Calculated properties

According to DFT (PBEsol), the Li-Zr-Pt compound LiZrPt2 (P4/mmm) (using the LiNbPt2 cell parameters) has an average nearest-neighbor distance ⟨dNN⟩ of 2.594 Å and an average distance from the Zr site to its 12 nearest neighbors of 2.829 Å.